{"formula": "type IV KGdP4O12", "xc": "r2SCAN", "Curie Weiss temperature [K]": -0.076}
{"formula": "cubic Zr3Ni3Sb4 (zirconium nickel antimonide)", "sg": "I-43d, no. 220", "xc": "r2SCAN", "electrons per atom (filled shells, Zr 4d)": 3.1, "band centre from the valence band top (filled shells, Zr 4d) [eV]": -2.39, "electrons per atom (filled shells, Ni 3d)": 8.9, "band centre from the valence band top (filled shells, Ni 3d) [eV]": -2.12, "electrons per atom (filled shells, Sb 5s)": 1.6, "band centre from the valence band top (filled shells, Sb 5s) [eV]": -9.87}